Within PBEsol, Ta2AsP (Cm) is found to have a mean atomic volume of 16.2 Å³ per atom.
Within PBEsol, RuAgCu2 (Pmm2) is found to have a polycrystalline Poisson's ratio ν (Hill average) of 0.367, a speed of sound (longitudinal, polycrystalline) of 4.950 km/s, a transverse sound velocity vt of the polycrystalline aggregate of 2.269 km/s and a Debye temperature from elastic wave velocities of 320.8 K.
Cu2CdTiS4 (I-42m) was studied in AM05, where its formation energy equals -0.66 eV atom⁻¹.
Within PBEsol, NiZrO3 (R-3) (+1.5% equibiaxial strain in (10-10), other strain components zero) is found to have a minimum optical phonon frequency ω_min at the Γ point (imaginary modes negative) of 157.8 cm^-1.